First-principles data

WPd9Zn2 (P4/mmm); PET-MAD-S 1.6 (machine-learned potential); elastic constant C44 85.90 GPa; Poisson's ratio (Hill average) 0.312
TaNb4Se4 (I4/m); PET-MAD-S 1.6 (machine-learned potential); elastic constant C44 73.03 GPa; highest zone-centre vibration of the computed cell 252.6 cm⁻¹; energy of mixing from Nb5Se4 and Ta5Se4 in the I4/m structure -19.03 meV/atom; Poisson's ratio (Hill average) 0.275; longitudinal speed of sound in a polycrystal 4.638 km/s; transverse speed of sound in a polycrystal 2.585 km/s
BaPd2GeAs (I4/mmm); DFT-PBEsol; elastic constant C44 47.16 GPa; Poisson's ratio (Hill average) 0.320; longitudinal speed of sound in a polycrystal 4.191 km/s; transverse speed of sound in a polycrystal 2.159 km/s; elastic Debye temperature 263.7 K
Ca3InO (P63/mmc); MACE-MPA-0 (machine-learned potential); elastic constant C44 3.95 GPa; Poisson's ratio (Hill average) 0.347
ZrTi3Ge2 (Fmm2); PET-OMAD-S (machine-learned potential); elastic constant C44 66.96 GPa; Poisson's ratio (Hill average) 0.303
CoPdNi2 (P4/mmm); EAM (force field); elastic constant C44 83.54 GPa; Poisson's ratio (Hill average) 0.341; longitudinal speed of sound in a polycrystal 4.879 km/s; transverse speed of sound in a polycrystal 2.397 km/s; elastic Debye temperature 349.0 K
Rh2Pt3 (I4/mmm); PET-MAD-S 1.6 (machine-learned potential); elastic constant C44 94.88 GPa; Poisson's ratio (Hill average) 0.342; longitudinal speed of sound in a polycrystal 4.360 km/s; transverse speed of sound in a polycrystal 2.135 km/s; elastic Debye temperature 291.3 K
NbNi2Al3 (P4/mmm); PET-OMat-S (machine-learned potential); elastic constant C44 114.4 GPa; Poisson's ratio (Hill average) 0.276; longitudinal speed of sound in a polycrystal 6.675 km/s; transverse speed of sound in a polycrystal 3.711 km/s; elastic Debye temperature 515.5 K
SnPt2Se6 (P-31m); rev-vdW-DF2; elastic constant C44 4.50 GPa; Poisson's ratio (Hill average) 0.287; hole mass (harmonic mean over directions) 0.396 m_e
Pb2Ta15O32 (R-3); MACE-MPA-0 (machine-learned potential) (remark: doubtful: the cell is unstable against strain in DFT); elastic constant C44 5.08 GPa; Poisson's ratio (Hill average) 0.404
YHfPt4Ga2 (P-6m2); PET-OMat-S (machine-learned potential); elastic constant C44 44.47 GPa; Poisson's ratio (Hill average) 0.346; longitudinal speed of sound in a polycrystal 3.980 km/s; transverse speed of sound in a polycrystal 1.930 km/s; elastic Debye temperature 245.4 K
Mg5Sc3 (I4/mmm); MACE-MPA-0 (machine-learned potential); elastic constant C44 45.58 GPa; Poisson's ratio (Hill average) 0.270; longitudinal speed of sound in a polycrystal 5.961 km/s; transverse speed of sound in a polycrystal 3.346 km/s; elastic Debye temperature 390.4 K